Calculated properties

When the gas-phase dissociative ionization e⁻ + Et2S → CH3CHSCH2CH3 + H⁺ + 2 e⁻ (parent molecule: diethyl sulfide) is calculated with CCSD(T)//ωB97X-D3(BJ) (remark: not checked against measurements), the thermochemical threshold at 0 K is 17.52 eV. When anti-site disordering in trimolybdenum silicide (Mo₃Si) in Pm3̄n (LRO parameter 0.75, ordered = 1, random = 0) is calculated with PBEsol, the root-mean-square displacement of atoms from their ideal lattice positions is 0.06 angstrom and the largest principal strain against the perfect crystal at equal volume (in any cell, uncertain by up to 2 points) is 0.2 %. We ran transition-state theory on optB88-vdW//r²SCAN+rVV10 on MoO2Cl2 adsorbed on a full inhibitor layer of (dimethylamino)trimethylsilane (bound by SiMe3(NMe2) + H* → SiC3H9* + C2H7N; 2.7 per nm²), less one molecule per cell, on OH-terminated a-MoO₃ (4.1 OH/nm²) as a model for molybdenum native oxide (1.46 nm² supercell) (remark: not checked against measurements; one patch of a glass that a learned potential made; with estimated vibrations) and found that its Arrhenius E_des for intact molecular desorption at 400 °C is 1.01 eV, its lg(k_des/s⁻¹), molecular desorption, T = 250 °C is 8.4, its lg(k_des/s⁻¹), molecular desorption, T = 400 °C is 10.6 and its lg(k_des/s⁻¹), molecular desorption, T = 550 °C is 11.9. When an O atom (bonded to 1 Ga and 3 Zn; 3.10 Å from the defect) at an O vacancy holding two H (charge 0; as two H on metals; the missing O was bonded to 1 Ga and 3 Zn; nearest metals Zn at 2.0 Å, Zn at 2.1 Å, Ga at 2.6 Å, Zn at 2.8 Å and Zn at 3.3 Å) in amorphous In-Ga-Zn-O (In:Ga:Zn = 1:3:6) is calculated with r²SCAN (remark: such values missed their lab check; a learned potential made the glass), the ¹⁷O quadrupole coupling C_Q (eQV_zz/h) is 3.36 MHz and the EFG asymmetry parameter η is 0.85. When the reaction SnH3* → SnH* + H2(g) (elimination from an adsorbed fragment; the group's H leaves with one of its own H atoms) at the two atoms of one dimer (Si-SnH3 and Si-H) on hydrogen-passivated (2×1) reconstruction of the silicon (001) surface, outside the reaction site (2.36 nm² surface cell) is calculated with rev-vdW-DF2//r²SCAN+rVV10 (remark: not checked against measurements; the surface rearranged as it relaxed), the ΔE_rxn (separated products) is 0.45 eV, the ΔE_rxn (adsorbed products, before desorption) is 0.39 eV and the product desorption energy is 0.07 eV. When tellurium-doped Si₃Ge (P-4m2) with [Te_Si] = 1.5×10²¹ cm⁻³ (4.17% of that sublattice) (ordered alloy, periodic array of neutral dopants, site beside 2 Si and 2 Ge, at the undoped r2SCAN lattice, site symmetry mm2, no spin-orbit coupling) is calculated with LAK on r²SCAN geometries (remark: not checked against measurements; another form is close in energy, and other methods may prefer it), the ΔEV on doping (host-core aligned) is -0.172 eV, the remaining spectral weight at the top of the valence band is 95 %, the tellurium character of the valence band edge is 5.5 %, the doping-induced conduction band edge shift (aligned at the host cores) is -0.162 eV, the spectral weight retained by the conduction band edge is 95 % and the Te contribution to the conduction band minimum is 5.6 %. We ran optB88-vdW//r²SCAN+rVV10 on ethanol adsorbed on TiN(111), with a full layer of O in the places of the next N, and H on one O in three (0.93 nm² cell) (remark: not checked against measurements) and found that its energy change on adsorption of the intact molecule (negative if bound) is -0.83 eV. We ran HSE06 on r²SCAN+rVV10 geometries on tetragonal (P42/nmc) ZrO₂ co-doped with 6.25 at.% Y and 6.25 at.% Nb (cation basis) (-2% biaxial strain relative to the polar phase's (001) plane, lowest-energy orientation for this phase, one Zr₂₈Y₂Nb₂O₆₄ SQS cell) (remark: not checked against measurements) and found that its highest occupied energy level vs. that of the ferroelectric Pca2_1 film, aligned on the anions is -0.09 eV and its CBO with respect to the polar Pca21 film, aligned at the anions is 0.02 eV.